Computed values

Crystal; Space group; Method; Remark; Energy relative to the Pmn21 ordering [meV atom⁻¹]
PdPtB; P2/m, no. 10; r2SCAN+rVV10; doubtful: it includes the strain energy of another functional's geometry; -10.64
ordered ZnS0.25Se0.75; Pmc2_1, no. 26; r²SCAN; -; 0.730
MgHF; I4_1md, no. 109; LDA; doubtful: it includes the strain energy of another functional's geometry; -3.002